| compound | space group | system | experiment | method | remark | result |
|---|---|---|---|---|---|---|
| Ca1 O6 Pb1 Sn2 | P4/mmm, #123 | - | - | SevenNet-l3i5 (machine-learned potential) | - | modulus of rigidity (Hill average) 77.81 GPa; isotropic Young's modulus in the Voigt–Reuss–Hill (VRH) scheme 198.1 GPa; elastic stiffness c11 271.5 GPa; elastic stiffness c12 83.55 GPa; elastic stiffness c13 80.93 GPa; elastic stiffness c33 274.7 GPa |
| Al2 Ge1 Mg1 N4 | I-42m, #121 | - | - | SG4 | - | modulus of rigidity (Hill average) 97.68 GPa; isotropic Young's modulus in the Voigt–Reuss–Hill (VRH) scheme 248.8 GPa; elastic stiffness c11 265.1 GPa; elastic stiffness c12 133.4 GPa; elastic stiffness c13 154.2 GPa |
| CdZn3S2Se2 | Cmm2 | on the lattice of PbZn3S2Se2 | - | MACE-MPA-0 (machine-learned potential) | - | modulus of rigidity (Hill average) 22.67 GPa; isotropic Young's modulus in the Voigt–Reuss–Hill (VRH) scheme 56.75 GPa; νH 0.252; longitudinal wave velocity of the polycrystalline aggregate 3.929 km s⁻¹; polycrystalline transverse sound velocity 2.263 km s⁻¹; Debye temperature (elastic) 256.2 K |
| Ag1 Al4 Pt1 Sc2 | Amm2, #38 | - | - | SevenNet-0 (machine-learned potential) | - | modulus of rigidity (Hill average) 21.61 GPa; isotropic Young's modulus in the Voigt–Reuss–Hill (VRH) scheme 60.26 GPa; νH 0.394; longitudinal wave velocity of the polycrystalline aggregate 4.612 km s⁻¹; polycrystalline transverse sound velocity 1.927 km s⁻¹; Debye temperature (elastic) 248.3 K |
| As2 Mg1 | Cmce, #64 | - | - | r²SCAN | - | modulus of rigidity (Hill average) 34.69 GPa; isotropic Young's modulus in the Voigt–Reuss–Hill (VRH) scheme 86.56 GPa; νH 0.248; longitudinal wave velocity of the polycrystalline aggregate 4.818 km s⁻¹; polycrystalline transverse sound velocity 2.790 km s⁻¹ |
| La2 Mg1 O6 Si1 | R-3, #148 | - | - | SevenNet-0 (machine-learned potential) | - | modulus of rigidity (Hill average) 55.10 GPa; isotropic Young's modulus in the Voigt–Reuss–Hill (VRH) scheme 149.3 GPa; elastic stiffness c11 253.7 GPa; elastic stiffness c12 152.8 GPa; elastic stiffness c13 106.0 GPa; elastic stiffness c33 312.5 GPa |
| Cs2 F5 Ni1 | P4/mmm, #123 | - | - | r²SCAN | - | modulus of rigidity (Hill average) 15.23 GPa; isotropic Young's modulus in the Voigt–Reuss–Hill (VRH) scheme 38.31 GPa; maximum atom-resolved spin moment 0.837 μ_B; νH 0.258; longitudinal wave velocity of the polycrystalline aggregate 3.342 km s⁻¹; polycrystalline transverse sound velocity 1.909 km s⁻¹ |
| As7 B3 Ga3 In1 | R3m, #160 | - | - | PET-MAD-S 1.6 (machine-learned potential) | - | modulus of rigidity (Hill average) 52.23 GPa; isotropic Young's modulus in the Voigt–Reuss–Hill (VRH) scheme 129.1 GPa; elastic stiffness c11 145.7 GPa; elastic stiffness c12 40.69 GPa; elastic stiffness c13 41.55 GPa; elastic stiffness c33 201.9 GPa |
| Ni4 Si4 Ta1 Zr2 | Imm2, #44 | - | - | MACE-MPA-0 (machine-learned potential) | - | modulus of rigidity (Hill average) 109.7 GPa; isotropic Young's modulus in the Voigt–Reuss–Hill (VRH) scheme 272.7 GPa; νH 0.244; longitudinal wave velocity of the polycrystalline aggregate 6.482 km s⁻¹; polycrystalline transverse sound velocity 3.774 km s⁻¹; Debye temperature (elastic) 518.0 K |
| Ba1 Fe1 P2 Pd1 | F222, #22 | on the lattice of BaFeNiP2 | - | r²SCAN | doubtful: the cells may be in different spin or electronic states, so their differences needn't come from the stated change | modulus of rigidity (Hill average) 49.46 GPa; isotropic Young's modulus in the Voigt–Reuss–Hill (VRH) scheme 126.5 GPa |
| Al4 Ge1 Rh1 Sc1 | P4/mmm, #123 | - | - | PET-OMat-S (machine-learned potential) | - | modulus of rigidity (Hill average) 46.91 GPa; isotropic Young's modulus in the Voigt–Reuss–Hill (VRH) scheme 120.4 GPa; elastic stiffness c11 185.4 GPa; elastic stiffness c12 38.45 GPa; elastic stiffness c13 59.35 GPa; elastic stiffness c33 150.8 GPa |
| Fe2 Mn1 Sn3 | Cmmm, #65 | - | - | PET-OMat-S (machine-learned potential) | - | modulus of rigidity (Hill average) 53.87 GPa; isotropic Young's modulus in the Voigt–Reuss–Hill (VRH) scheme 131.4 GPa; νH 0.220; longitudinal wave velocity of the polycrystalline aggregate 4.368 km s⁻¹; polycrystalline transverse sound velocity 2.618 km s⁻¹; Debye temperature (elastic) 326.6 K |
| Ag1 Co1 Cu1 Pt1 | Pmm2, #25 | - | - | SevenNet-0 (machine-learned potential) | - | modulus of rigidity (Hill average) 22.33 GPa; isotropic Young's modulus in the Voigt–Reuss–Hill (VRH) scheme 63.84 GPa; νH 0.429; longitudinal wave velocity of the polycrystalline aggregate 3.828 km s⁻¹; polycrystalline transverse sound velocity 1.347 km s⁻¹; Debye temperature (elastic) 187.6 K |
| Co1 Mg1 Sn1 | P4/nmm, #129 | - | - | r²SCAN | doubtful | modulus of rigidity (Hill average) 28.97 GPa; isotropic Young's modulus in the Voigt–Reuss–Hill (VRH) scheme 76.50 GPa; elastic stiffness c11 145.6 GPa; elastic stiffness c12 17.29 GPa; elastic stiffness c13 43.40 GPa; elastic stiffness c33 141.2 GPa |
| Ir2 Mg1 Sn2 | P-3m1, #164 | - | - | SevenNet-l3i5 (machine-learned potential) | - | modulus of rigidity (Hill average) 34.29 GPa; isotropic Young's modulus in the Voigt–Reuss–Hill (VRH) scheme 93.98 GPa; elastic stiffness c11 162.1 GPa; elastic stiffness c12 95.27 GPa; elastic stiffness c13 92.57 GPa; elastic stiffness c33 206.9 GPa |
| Li2ReBr6 | P-31m | - | - | rVV10 | not the ground state | modulus of rigidity (Hill average) 8.79 GPa; isotropic Young's modulus in the Voigt–Reuss–Hill (VRH) scheme 22.68 GPa; elastic stiffness c11 43.88 GPa; elastic stiffness c12 13.00 GPa; elastic stiffness c13 6.73 GPa; elastic stiffness c33 27.52 GPa |
| Al1 Sb1 | Pa-3, #205 | - | Al1 Sb1 (zincblende, F-43m): shear modulus = 31.1 GPa (isotropic polycrystal average), Young's modulus = 79.4 GPa (isotropic polycrystal average) | r²SCAN | - | modulus of rigidity (Hill average) 37.13 GPa; isotropic Young's modulus in the Voigt–Reuss–Hill (VRH) scheme 90.79 GPa; elastic stiffness c11 101.6 GPa; elastic stiffness c12 30.98 GPa; elastic stiffness c44 38.40 GPa |
| Cr3 Ge1 P1 | Cmcm, #63 | - | - | SevenNet-0 (machine-learned potential) | - | modulus of rigidity (Hill average) 35.79 GPa; isotropic Young's modulus in the Voigt–Reuss–Hill (VRH) scheme 99.82 GPa; νH 0.394; longitudinal wave velocity of the polycrystalline aggregate 5.681 km s⁻¹; polycrystalline transverse sound velocity 2.373 km s⁻¹; Debye temperature (elastic) 335.1 K |
| NaLi2AcSb2 | P-3m1 | - | - | PET-OMat-S (machine-learned potential) | - | modulus of rigidity (Hill average) 28.78 GPa; isotropic Young's modulus in the Voigt–Reuss–Hill (VRH) scheme 68.32 GPa; elastic stiffness c11 79.26 GPa; elastic stiffness c12 15.91 GPa; elastic stiffness c13 17.58 GPa; elastic stiffness c33 67.54 GPa |
| Sc4AgGa2In | R-3m | - | - | PET-OMat-S (machine-learned potential) | - | modulus of rigidity (Hill average) 28.42 GPa; isotropic Young's modulus in the Voigt–Reuss–Hill (VRH) scheme 75.56 GPa; elastic stiffness c11 136.6 GPa; elastic stiffness c12 52.24 GPa; elastic stiffness c13 34.63 GPa; elastic stiffness c33 148.7 GPa |
| Br2 Pd1 S6 | P-1, #2 | - | - | r2SCAN+rVV10 | - | modulus of rigidity (Hill average) 11.66 GPa; isotropic Young's modulus in the Voigt–Reuss–Hill (VRH) scheme 29.79 GPa; νH 0.278 |
| Ag7 In1 | Fm-3m, #225 | - | - | PET-OMat-S (machine-learned potential) | - | modulus of rigidity (Hill average) 21.26 GPa; isotropic Young's modulus in the Voigt–Reuss–Hill (VRH) scheme 58.83 GPa; elastic stiffness c11 98.51 GPa; elastic stiffness c12 77.27 GPa; elastic stiffness c44 33.72 GPa; νH 0.384 |
| Cu4 Ga2 Sc1 Ti1 | P4/mmm, #123 | - | - | MACE-MPA-0 (machine-learned potential) | - | modulus of rigidity (Hill average) 27.62 GPa; isotropic Young's modulus in the Voigt–Reuss–Hill (VRH) scheme 76.01 GPa; elastic stiffness c11 157.9 GPa; elastic stiffness c12 46.35 GPa; elastic stiffness c13 93.83 GPa; elastic stiffness c33 144.1 GPa |
| Ti2CrRh | P4/mmm | - | - | PET-OMat-S (machine-learned potential) | - | modulus of rigidity (Hill average) 66.89 GPa; isotropic Young's modulus in the Voigt–Reuss–Hill (VRH) scheme 176.8 GPa; elastic stiffness c11 254.2 GPa; elastic stiffness c12 127.7 GPa; elastic stiffness c13 110.5 GPa; elastic stiffness c33 281.3 GPa |
| Na2SnI4 | Cmmm | - | - | LDA | - | modulus of rigidity (Hill average) 8.41 GPa; isotropic Young's modulus in the Voigt–Reuss–Hill (VRH) scheme 21.44 GPa; νH 0.274; longitudinal wave velocity of the polycrystalline aggregate 2.417 km s⁻¹; polycrystalline transverse sound velocity 1.349 km s⁻¹ |
| Cd1 Ge1 K2 S1 Se3 | Cmm2, #35 | - | - | PET-OMat-S (machine-learned potential) | - | modulus of rigidity (Hill average) 9.95 GPa; isotropic Young's modulus in the Voigt–Reuss–Hill (VRH) scheme 25.64 GPa; max. Γ phonon freq. (computed cell) 345.2 cm-1; configurational energy (Cm ordering taken as zero) 0.407 meV/atom; νH 0.289; longitudinal wave velocity of the polycrystalline aggregate 2.931 km s⁻¹ |
| fluorite-type CoSi2 | Fm-3m, #225 | - | Young's modulus = 160 GPa, C11 = 225 GPa (single crystal, 298 K, ultrasonic), C12 = 138 GPa (single crystal, 298 K, ultrasonic), C44 = 84 GPa (single crystal, 298 K, ultrasonic) | SevenNet-0 (machine-learned potential) | - | modulus of rigidity (Hill average) 12.65 GPa; isotropic Young's modulus in the Voigt–Reuss–Hill (VRH) scheme 36.91 GPa; elastic stiffness c11 160.4 GPa; elastic stiffness c12 148.2 GPa; elastic stiffness c44 20.49 GPa; νH 0.460 |
| PtCo3Al4 | P4/mmm | - | - | MACE-MPA-0 (machine-learned potential) | - | modulus of rigidity (Hill average) 81.22 GPa; isotropic Young's modulus in the Voigt–Reuss–Hill (VRH) scheme 213.6 GPa; elastic stiffness c11 279.3 GPa; elastic stiffness c12 137.1 GPa; elastic stiffness c13 167.7 GPa; elastic stiffness c33 232.0 GPa |
| Co5 Ta3 | Cmmm, #65 | - | - | PET-OMat-S (machine-learned potential) | - | modulus of rigidity (Hill average) 69.71 GPa; isotropic Young's modulus in the Voigt–Reuss–Hill (VRH) scheme 189.6 GPa; νH 0.360; longitudinal wave velocity of the polycrystalline aggregate 4.921 km s⁻¹; polycrystalline transverse sound velocity 2.304 km s⁻¹; Debye temperature (elastic) 326.5 K |
| Ca1 O6 P1 Ra1 Sc1 | F-43m, #216 | - | - | PET-MAD-S 1.6 (machine-learned potential) | - | modulus of rigidity (Hill average) 67.28 GPa; isotropic Young's modulus in the Voigt–Reuss–Hill (VRH) scheme 179.2 GPa; elastic stiffness c11 301.1 GPa; elastic stiffness c12 115.9 GPa; elastic stiffness c44 54.20 GPa; νH 0.332 |
| Ag1 O2 Rb5 Te1 | P4/mmm, #123 | on the lattice of Cs5AgO2Te | - | MACE-MPA-0 (machine-learned potential) | - | modulus of rigidity (Hill average) 6.56 GPa; isotropic Young's modulus in the Voigt–Reuss–Hill (VRH) scheme 15.91 GPa; elastic stiffness c11 17.62 GPa; elastic stiffness c12 3.30 GPa; elastic stiffness c13 5.47 GPa; elastic stiffness c33 19.84 GPa |
| Co2 Mn3 | C2/c, #15 | - | - | MEAM (force field) | - | modulus of rigidity (Hill average) 48.89 GPa; isotropic Young's modulus in the Voigt–Reuss–Hill (VRH) scheme 133.6 GPa; νH 0.366; longitudinal wave velocity of the polycrystalline aggregate 5.351 km s⁻¹; polycrystalline transverse sound velocity 2.458 km s⁻¹; Debye temperature (elastic) 364.2 K |